First-principles data

Formula & Symmetry & System & Theory & Result \\
\hline
trigonal ordered Ge₀.₇₅Si₀.₂₅O₂ & P3₂21, No. 154 & - & r²SCAN & frequency-pressure slope of the highest phonon mode 0.0 cm-1/GPa; mode Grüneisen parameter γ(ω_max) 0.00; minimum of −∂ln ωi/∂ln V over modes with ωi ≥ 50 cm-1 -0.5; bulk modulus 42 GPa \\
hexagonal CuZr₆Te₂ & P-62m, No. 189 & - & r²SCAN & highest phonon energy ħω_max 32 meV \\
orthorhombic LaInO3 & Pnma & electrons & HSE06 + SOC & Seebeck coefficient (1e+18 cm⁻³ doping, 900 K) -530 uV/K; Seebeck coefficient (1e+19 cm⁻³ doping, 900 K) -334 uV/K; Seebeck coefficient (1e+20 cm⁻³ doping, 900 K) -153 uV/K \\
cubic AlTiZr₂ & Fm-3m, No. 225 & - & r²SCAN & maximum phonon frequency 278 cm⁻¹; arithmetic mean of the phonon frequencies 172 cm⁻¹; Debye characteristic temperature from the first moment of the phonon spectrum 330 K; largest gap in the vibrational density of states (VDOS) 65 cm⁻¹; zero-point energy correction 32.0 meV atom⁻¹; specific heat cv at 298 K 0.363 J/(g K) \\